- SiGe (F-43m), with the lattice vectors of SiSn: PBEsol polycrystalline longitudinal sound velocity 4.743 km/s, speed of sound (shear waves, polycrystal) 3.493 km/s, Debye temperature ΘD from the average sound velocity 373.8 K
- V3Al2N (P4_132): PET-OMat-S (machine-learned potential) polycrystalline longitudinal sound velocity 8.220 km/s, speed of sound (shear waves, polycrystal) 4.792 km/s, Debye temperature ΘD from the average sound velocity 688.7 K
- BaSrMgReO6 (F-43m): PET-OMat-S (machine-learned potential) polycrystalline longitudinal sound velocity 5.725 km/s, speed of sound (shear waves, polycrystal) 3.200 km/s, Debye temperature ΘD from the average sound velocity 448.8 K
- cubic perovskite AlBiO3 (Pm-3m): MACE-MPA-0 (machine-learned potential) polycrystalline longitudinal sound velocity 6.234 km/s, speed of sound (shear waves, polycrystal) 3.472 km/s, Debye temperature ΘD from the average sound velocity 517.1 K
- CaTaO3 (Pm-3m): MACE-MPA-0 (machine-learned potential) polycrystalline longitudinal sound velocity 6.258 km/s, speed of sound (shear waves, polycrystal) 2.873 km/s, Debye temperature ΘD from the average sound velocity 409.9 K
- TiMoCu4 (F-43m): PET-OMat-S (machine-learned potential) polycrystalline longitudinal sound velocity 5.232 km/s, speed of sound (shear waves, polycrystal) 2.579 km/s, Debye temperature ΘD from the average sound velocity 363.6 K
- MgFeTe2 (P-4m2): revPBE (remark: not the ground state) polycrystalline longitudinal sound velocity 3.635 km/s, speed of sound (shear waves, polycrystal) 1.778 km/s, Debye temperature ΘD from the average sound velocity 185.4 K
- Ba2AlTaO6 (Fm-3m), initial space group: Fm-3m: MACE-MPA-0 (machine-learned potential) polycrystalline longitudinal sound velocity 6.214 km/s, speed of sound (shear waves, polycrystal) 3.560 km/s, Debye temperature ΘD from the average sound velocity 500.3 K
- rock-salt LaSb (Fm-3m): r2SCAN+D4 polycrystalline longitudinal sound velocity 4.038 km/s, speed of sound (shear waves, polycrystal) 2.322 km/s, Debye temperature ΘD from the average sound velocity 234.8 K [expt.: Debye temperature 190 K (NaCl type, single crystal)]
- K2ReI6 (Fm-3m): PBE (remark: not the ground state) polycrystalline longitudinal sound velocity 1.792 km/s, speed of sound (shear waves, polycrystal) 0.924 km/s, Debye temperature ΘD from the average sound velocity 88.37 K
- rock-salt TaN: PET-OMat-S (machine-learned potential) polycrystalline longitudinal sound velocity 5.130 km/s, speed of sound (shear waves, polycrystal) 2.214 km/s, Debye temperature ΘD from the average sound velocity 337.1 K
- ScAl2 (Fd-3m), with the lattice vectors of YAl2: PET-OMAD-S (machine-learned potential) polycrystalline longitudinal sound velocity 6.435 km/s, speed of sound (shear waves, polycrystal) 3.981 km/s, Debye temperature ΘD from the average sound velocity 483.4 K
- inverse perovskite Ba3PbO (Pm-3m): WC (remark: doubtful) polycrystalline longitudinal sound velocity 3.397 km/s, speed of sound (shear waves, polycrystal) 2.008 km/s, Debye temperature ΘD from the average sound velocity 208.3 K
- Mn6FeNi (Pm-3): r2SCAN (remark: doubtful) polycrystalline longitudinal sound velocity 6.980 km/s, speed of sound (shear waves, polycrystal) 3.312 km/s, Debye temperature ΘD from the average sound velocity 508.5 K
- rock-salt GeS: PBEsol polycrystalline longitudinal sound velocity 5.615 km/s, speed of sound (shear waves, polycrystal) 3.437 km/s, Debye temperature ΘD from the average sound velocity 423.5 K
- MoCoSi (F-43m): SevenNet-0 (machine-learned potential) polycrystalline longitudinal sound velocity 5.483 km/s, speed of sound (shear waves, polycrystal) 1.851 km/s, Debye temperature ΘD from the average sound velocity 259.6 K